According to HSE06 on r2SCAN geometries, an In atom (bonded to 5 O at 2.03 to 2.29 Å) in amorphous indium-zinc oxide (5:1 In:Zn) (undefected host, quenched structure no. 2) (remark: such values missed their lab check, which had only other elements; a learned potential made the glass) has a ¹¹⁵In C_Q of 303 MHz.
According to HSE06 ΔSCF on r2SCAN+rVV10 geometries, an O atom (bonded to C and Si, and to Hf of the surface) of intact adsorbed SiMe3(OMe) on amorphous HfO2 with a surface OH density of 6.7 nm⁻² (areal coverage of 0.84 per square nanometer) (remark: its lab check passed, but had no case like this; one small patch, and a learned potential made the glass) has an O 1s core-electron binding energy (CEBE) from the adsorbate-free substrate's vacuum level on a scale anchored to one measured line of 537.33 eV and a ΔE_B(O 1s) relative to the substrate line of 2.99 eV.
At the rev-vdW-DF2 level, RuO(dmpd) adsorbed on Ru(10-11) (dmpd: 2,4-dimethylpentadienyl) shows a Bader net charge Q_ads of -0.89 e, a work-function difference between the surface with and without the adsorbate, one adsorbate per 0.93 nm² of -1.10 eV and a highest unscaled harmonic adsorbate frequency ω_max of 3098 1/cm.
According to rev-vdW-DF2, *CH3C(CH)OH → *CH3C(CH)O + *H over Cu(111) (remark: this method missed its lab check) has an E_a from the adsorbed reactant of 0.80 eV.
According to r2SCAN+rVV10, an isolated slab of 6 cation layers cut parallel to the (001) plane of β-Ga2O3 (space group C2/m) (indexed on a 12.2 × 3.0 × 5.8 Å cell, 2×1 cell, with 1 × (3 O replaced by 2 N) on each face per 37 Å² cell) (remark: not checked against measurements) has a diagonal component of the surface stress tensor along the 6.08 Å cell edge (tension positive) of -0.65 N/m, an in-plane surface stress normal to the 6.08 Å lattice vector (positive = tensile) of 0.98 N/m and a shear surface stress along the 6.08 Å cell edge (absolute value) of 0.16 N/m.
At the r2SCAN+rVV10 level, bis(tert-butylimido)bis(dimethylamido)molybdenum adsorbed on a full inhibitor layer of butylphosphonic acid (bound by BuPO3H2 + OH* → PC4H10O3* + H2O; 3.4 per nm²) on OH-terminated amorphous SiO2 (4.1 OH nm⁻²) (cell footprint 1.45 nm²) (remark: one patch of a glass that a learned potential made; the slab has a lower form) shows a closest approach of the molecule's H to any inhibitor O atom of 2.50 Å, a precursor Mo height above the top non-hydrogen atom of the undisturbed layer of 0.6 Å and a Bader charge of the adsorbate of 0.02 e.
At the LAK on r2SCAN geometries level, an O atom (bonded to 1 In, 1 Ga and 2 Zn; 3.91 Å from the defect) at interstitial H (charge +1; as a hydroxyl; nearest metals Zn at 2.2 Å, Zn at 2.4 Å, Zn at 2.7 Å, In at 2.7 Å and In at 2.9 Å) in glassy InGaZnO4 (remark: such values missed their lab check; a learned potential made the glass) shows a ¹⁷O quadrupole coupling constant (C_Q) of -1.24 MHz.
According to PBEsol on HSE06 geometries, lanthanum substituting for hafnium (La_{Hf}) in ordered Hf0.5Zr0.5O2 (Pc) (polar orthorhombic phase, Hf and Zr in alternate (001) planes, charge 0, spin 1/2, about C1 symmetry, nucleus: O with 2 Hf at 2.05 to 2.13 Å and 1 Zr at 2.17 Å, 2.7 Å from the atom with the most spin) (remark: a lower, rearranged state exists; the defect's images may have set the spin's place) has an isotropic hyperfine parameter a for ¹⁷O of -4.42 MHz, an axial component of the ¹⁷O hyperfine tensor, (A∥ − A_iso)/2 of -10.1 MHz, an electric quadrupole interaction constant eQV_zz/h of O-17 of 0.75 MHz and an integrated spin magnetization in the atom's Voronoi volume of 0.064 electrons.
At the non-spin-polarized r2SCAN+rVV10//rev-vdW-DF2 in VASP level, *CF3 → *CF2 + *F over Ir(111) (remark: the same calculation in rev-vdW-DF2 missed its lab check; these minima needn't be the lowest) shows a forward barrier height from the neighbouring reactant-side minimum to the transition state of 0.289 eV and an activation energy for the back reaction from the local minimum just after the saddle point of 0.249 eV.
At the RPBE on r2SCAN geometries level, one impact of a neutral 25 eV He atom on monolayer of MoS2 (incident along the normal, aimed at a point 0.1 Å from the highest Mo atom, on a line that passes 1.77 Å from S at the top and 1.80 Å from S at the top, slab at 0 K, at the moment of the greatest force on the projectile) (remark: not checked against measurements; one trajectory, not a mean) shows a potential energy with respect to the substrate at rest and the projectile at infinite separation of 24.27 eV.
According to r2SCAN-D4//PBE0-D3(BJ), the gas-phase reaction AlCl2(OEt) → AlCl2(OH) + C2H4 (remark: not checked against measurements) has a reaction enthalpy at 298 K of 59.2 kJ mol⁻¹.
According to rev-vdW-DF2//r2SCAN+rVV10, the reaction PH3(g) + H* → PH2* + H2(g) (exchange with a surface group; the two bonds swap partners) at a surface Si atom on H-terminated Si0.75Ge0.25(001)-(2×1), pseudomorphically strained to Si (−1.0%) (cell cross-section 2.36 nm² parallel to the surface) (remark: not checked against measurements; one random arrangement of the alloy) has an adsorption energy of the reactant before it reacts (negative values mean binding) of -0.20 eV, an E_rxn (separated products vs. separated reactants) of -0.31 eV, a product-complex energy relative to the separated reactants (products adsorbed, not yet desorbed) of -0.35 eV and an energy of desorption of the gaseous product of 0.04 eV.
At the HSE06 + one-dimensional multiphonon theory level, molybdenum at an interstitial site (Mo_{i}) in GaN (total magnetization (μB): 3 for q = +3, 2 for q = +2) (remark: from an extrapolated curve; other routes probably dominate; such values missed their lab check badly, and real capture can be far faster) shows a direct MPE electron capture cross section at 300 K (initial charge +3) of 1.8e-17 cm², a direct MPE electron capture cross section at 150 K (initial charge +3) of 8.5e-18 cm², a direct MPE electron capture cross section at 450 K (initial charge +3) of 4.9e-17 cm², an electron capture coefficient C_n at 300 K by direct multiphonon capture, initial charge state +3 of 4.7e-10 cm³/s and an activation energy of the electron capture cross-section near 300 K, charge state +3 of 0.05 eV.
According to scalar-relativistic r2SCAN, an isolated pair of neutral Cs atoms (lowest electronic state found, spin-unrestricted) has a ⟨S²⟩ at 2.4 Å of 0.00, a ⟨S²⟩ at 2.6 Å of 0.00, a ⟨S²⟩ at 2.8 Å of 0.00, a ⟨S²⟩ at 3 Å of 0.00, a ⟨S²⟩ at 3.25 Å of 0.07 and a ⟨S²⟩ at 3.5 Å of 0.17.
According to r2SCAN+rVV10, the reaction Si-O + HBr → Si-Br + H-O of one molecule with one Si-O bond in p-OSG (SiCOH) with 2 CH3 per 3 Si (cell composition Si27C18O45H54) (a single typical 1.62 Å bond between the attacked Si (bound to 4 O) and the leaving O (bound to 2 Si, bond angle 141°)) (remark: the glass is a bond-switching model) has a zero-point contribution to the precursor-state energy (referenced to the gas-phase molecule and pristine glass) of 0.05 eV and a ZPVE contribution to the reaction energy ΔE_r (w.r.t. the gas-phase reactant and guest-free glass) of 0.14 eV.
According to PW6B95-D3(BJ)//ωB97X-D3(BJ), the formation of Si2Cl6 from SiCl4 and SiCl2 via gas-phase insertion has an enthalpy of reaction at 298 K of -140.8 kJ mol⁻¹.
According to binary-encounter-Bethe (BEB) theory on Hartree-Fock orbitals with an ωB97M-V threshold, gaseous GeCl2(OMe2) (name: dichloro(dimethyl ether)germanium) (remark: not checked against measurements) has a total EI cross section (70 eV) of 16.5 Å², a total EI cross section (100 eV) of 16.0 Å², a total EI cross section (200 eV) of 12.5 Å², a total EI cross section (500 eV) of 7.25 Å² and a total EI cross section (1000 eV) of 4.37 Å².
According to RPBE//r2SCAN+rVV10, the reaction N-AlMeCl* + H → N-AlCl(CH2)* + H2 (hydrogen abstraction by a radical; following N-H* + AlMe2Cl → N-AlMeCl* + CH4; the grafted Al is bonded to one N and one NH2 of the surface) on AlN(10-10) with NH2 and H coadsorbed on all surface Al and N sites, respectively (one per site) (calculated in a cell of 0.93 square nanometers) (remark: not checked against measurements; no other adsorption site was searched) has a ΔE_ads of the pre-reaction complex (negative when bound) of 0.10 eV.
According to r2SCAN ΔSCF on r2SCAN+rVV10 geometries, an N atom (in C6H18N3Sn; bonded to 2 C and Sn, and to Ti of the surface; one of 2 alike) of reacted Sn(NMe2)4 (split into C6H18N3Sn (on Ti) and C2H6N (on Ti)) on clean TiN(100) surface (areal coverage of 0.86 per square nanometer) (remark: its lab check passed, but had no case like this; other products may be lower) has an initial-state component of the N 1s binding energy shift with respect to the substrate line of 0.47 eV.
At the HSE06 level, a Ga atom (bonded to 6 O at 1.95 to 2.05 Å; 4.0 Å into the amorphous In3GaZn2O8 from the interface) in a stack of a-HfO2/a-In3GaZn2O8 stack (remark: one small model of the interface) shows an IAO-derived net atomic charge q(Ga) in the ground state of 1.03 e.
At the HSE06 level, Bi on Ga's site in CuAu-ordered GaAlAs2 (P-4m2) (an ordered alloy) shows a spectral width of the emission at T = 300 K (e⁻ capture, initial q = +1) of 0.22 eV.
At the r2SCAN+rVV10 level, H2 on mono-H-terminated Ge(100)-(2×1), both dimer atoms carrying one H each (adsorbed without dissociation, 0.78/nm²) shows a sum of the net atomic Bader charges over the adsorbate of -0.01 e and a change in vacuum level on adsorption of 0.00 eV.
According to transition-state theory on RPBE//r2SCAN+rVV10, the reaction AsH3(g) + H* → AsH2* + H2(g) (exchange with a surface group; the two bonds swap partners) at a surface Si atom on Si(111) with hydrogen termination (calculated in a cell of 1.15 square nanometers) (remark: not checked against measurements) has a common logarithm of the reaction rate in s⁻¹ per open site under 1 Torr of reactant gas at 400 °C of -13.0, a common logarithm of the reaction rate in s⁻¹ per open site under 1 Torr of reactant gas at 600 °C of -9.2, a common logarithm of the reaction rate in s⁻¹ per open site under 1 Torr of reactant gas at 800 °C of -6.8 and a common logarithm of the reaction rate in s⁻¹ per open site under 1 Torr of reactant gas at 1000 °C of -5.1.
At the HSE06 level, B migration by the interstitial mechanism in C (Fd-3m) (path: the lowest for long-range travel, charge +1) (remark: a rival form or path lies close; the same calculation in r2SCAN missed its lab check) shows a volume of migration, defined as +∂E_m/∂p of -1.4 Å^3, a lowest slope of migration energy vs. tensile biaxial strain in the (001) plane among hop orientations of -12 meV/%, a highest slope of migration energy vs. tensile biaxial strain in the (001) plane among hop orientations of 112 meV/%, a min. dE_m/dε over orientations (uniaxial stress ∥ [110], tensile ε > 0) of -186 meV/% and a (∂E_m/∂ε)_max over orientations, uniaxial stress along [110], tension positive of 175 meV/%.
At the DD-RSH-CAM level, interstitial Mo in tetragonal PbTiO3 (P4mm) (remark: a lower state may be missing; less sure for a partly filled d or f shell; this method missed its lab check) shows a (5+/4+) CTL above the VBM of 1.06 eV, a (5+/4+) CTL below the CBM of 2.82 eV, a (4+/2+) CTL above the VBM of 1.97 eV and a (4+/2+) CTL below the CBM of 1.91 eV.
At the HSE06 level, interstitial H near the interface of Al2O3 on Al0.25Ga0.75N(0001) (3.8 Å into the amorphous Al2O3 from interface 1, the Ga face, (0001), of Al0.25Ga0.75N against Al2O3, bonded to 1 O at charge +1, bonded to 2 Al at charge -1) (remark: one site in one model; a metastable level; this method missed its lab check; includes rebonding) shows a vertical trap level above E_V of Al0.25Ga0.75N, charge state 0 → -1 of 4.22 eV, an E_relax after vertical transition (0 → -1) of 2.79 eV and a 1D configuration coordinate offset ΔQ, charge states 0/-1 of 6.2 amu^½ Å.
According to r2SCAN (VASP), substitutional Au on the Ag site at the (111) intrinsic stacking fault in Ag (Fm-3m) (remark: not checked against measurements) has a ΔE_seg (site adjacent to the fault plane, nearest position, negative = segregation favored) of 0.004 eV and an E_seg at the most stable site near the fault, negative for binding of 0.000 eV.
According to r²SCAN, an extra F atom at the dangling bond of a C atom bound to three Si atoms in the vicinity of the Al2O3/4H-SiC(0001) interface (distance from interface 2 1.0 Å, within 4H-SiC, (000-1) C-face in contact with Al2O3) (remark: one site in one model; the site was built around H, so may be tight; a lower structure may be missing; not checked against measurements) has a binding energy (positive if bound) relative to interstitial F 4.8 Å into the 4H-SiC (Fermi level at the VBM of 4H-SiC) of 4.37 eV.
According to r2SCAN on r2SCAN+rVV10 geometries, an O atom (bonded to C, and to Al of the surface) of intact adsorbed benzaldehyde on amorphous Al2O3 with a surface OH density of 7.2 nm⁻² (areal coverage of 0.90 per square nanometer) (remark: one small patch, and a learned potential made the glass; the surface is metastable, as it has a lower form) has a Bader effective charge of oxygen in the ground state of -1.25 e.
According to r2SCAN+rVV10, hexafluorobutadiene adsorbed on hydroxylated anatase TiO2(001), with 4.7 terminal OH per nm² (adsorbed without dissociation, 0.78/nm²) (remark: the real surface's reconstruction is left out) has a sum of the net atomic Bader charges over the adsorbate of -0.02 e and a change in vacuum level on adsorption of -0.21 eV.
At the ωB97M-V/SMD//B3LYP-D4 level, the first transition state in the aqueous cleavage of the Sn-O bond of Sn(OH)3-OGa(OH)2(H2O) (a cluster model of an oxide of In, Ga, Zn or Sn, such as IGZO or ITO) by HF with H3O⁺ (3 further explicit waters, etchant at 1 mol/L, its parts already together, a path on which the metal first binds the new group; at this point: Sn-F forms) shows a Sn-O Wiberg bond order (bond to the leaving group) of 0.46, an IAO partial charge of the central Sn of 1.99 e, a q_IAO(leaving O) of -0.83 e and a WBI(Sn–F, forming) of 0.06.
According to HSE06+D3(BJ), an O dangling bond (backed by two Hf) near the interface of amorphous HfO2 on monolayer WSe2 (1.5 Å into the amorphous HfO2 from interface 1, Fermi level at the VBM of monolayer WSe2, against H2 molecules) (remark: one site in one model; not checked against measurements) has an E_f from the H-passivated site, q = -1 of 1.72 eV.